Calculated properties

1. AlSeSi (space group R-3m): rev-vdW-DF2 (remark: without LO-TO splitting) highest optical phonon frequency at Γ 488 cm⁻¹